First-principles data

According to HSE06, GaAl2BP4 [Amm2] has a lattice constant a of 3.689 Å, a b-axis lattice constant of 7.411 Å, a lattice parameter c of 10.61 Å, a ρ_calc of 2.959 g/cm^3, an average nearest-neighbor distance of 2.180 Å and a mean interatomic distance between aluminum and its 4 nearest neighbouring atoms of 2.346 Å.
According to GGA-PBEsol, NiZrF6 [Fm-3m] (+1.5% (001) biaxial strain) has a net magnetic moment μ of 0.25 μ_B/atom.
According to r²SCAN, matlockite-type BaFI [P4/nmm] has a min. optical phonon freq. at Γ (imag. as negative) of 65.73 cm^-1, an isotropic average of the lattice thermal conductivity tensor at 300 K of 1.772 W/mK, a basal-plane (⊥ c) lattice thermal conductivity at T = 300 K of 2.085 W/mK, a c-axis lattice thermal conductivity at 300 K of 1.145 W/mK and an average lattice thermal conductivity of the isotopically pure crystal at 300 K of 1.773 W/mK.
According to PET-OMat-S (machine-learned potential), CdSnS2 [C2/m] has a V/N of 23.0 Å³ per atom.
At the r²SCAN level, AlBN2 [Pmc21] (-2.4% biaxial strain in the (100) plane) shows a calculated bandgap of 5.18 eV.
At the r²SCAN level, Ag2LiRhH6 [P-3m1] shows a V/N of 12.0 Å³ per atom.
According to MS-B86bl, RbReCl6 [R-3] (keeping the CsReCl6 lattice) has a net magnetic moment μ of 0.25 μ_B/atom.
At the GGA-PBEsol level, Cu3PTe4 [P-43m] (remark: without LO-TO splitting) shows a top zone-centre optical mode of 258 cm^-1.
According to r²SCAN, Th2NAsO [P3m1] (+1.5% (0001) biaxial strain, out-of-plane dimension fixed) has an average nearest-neighbor distance of 2.502 Å, a shortest bond length from As to its first coordination sphere of 3.062 Å and a longest center-to-vertex distance in the As coordination polyhedron of 3.626 Å.
According to HSE06, NaAgCdGeSe4 [I-4] (uniaxial [100] strain of +1%, laterally clamped) has an average nearest-neighbor distance of 2.514 Å, a shortest bond length from Cd to its first coordination sphere of 2.671 Å and a longest center-to-vertex distance in the Cd coordination polyhedron of 2.674 Å.
At the GGA-PBEsol level, Si5C [P3m1] (at 4 GPa) shows a V/N of 15.9 Å³ per atom.
According to r²SCAN, Cs2ZnSi [Cmcm] has a V/N of 38.1 Å³ per atom.